PdPtBrCl3, sheet / r²SCAN+D3(BJ)-ATM+SOC (remark: doubtful: it includes the strain energy of another functional's geometry) / E_mix (reference: PdPtCl4 and PdPtBr4 sheets of the same type) 0.548 meV atom⁻¹